Calculated properties

methylated amorphous SiO2 (a model of SiOCH), with 2.8 Si-CH3 and 1.4 OH per nm², (cyclopentadienyl)trimethoxohafnium adsorbed, 1.45 nm² cell; transition-state theory on HSE06-D3(BJ)//r2SCAN+rVV10 (remark: not checked against measurements; one patch of a glass that a learned potential made; the slab may have a lower form); Arrhenius activation energy of molecular desorption (250 °C) 1.00 eV; log10 of the rate constant of molecular desorption in s⁻¹ (150 °C) 9.8; log10 of the rate constant of molecular desorption in s⁻¹ (250 °C) 12.1
beta-Si3N4 (0001) with 6.0 OH and 6.0 NH groups per nm², HfCl4 adsorbed on a full inhibitor layer of (dimethylamino)trimethylsilane (bound by SiMe3(NMe2) + H* → SiC3H9* + C2H7N; 2.0 per nm²), less one molecule per cell,, A = 1.50 nm² per cell; transition-state theory on optB88-vdW//r2SCAN+rVV10 (remark: not checked against measurements; the slab has a lower form; with estimated vibrations); Arrhenius activation energy of molecular desorption (250 °C) 1.88 eV; log10 of the rate constant of molecular desorption in s⁻¹ (150 °C) -4.3; log10 of the rate constant of molecular desorption in s⁻¹ (250 °C) 0.0; log10 of the rate constant of molecular desorption in s⁻¹ (350 °C) 2.9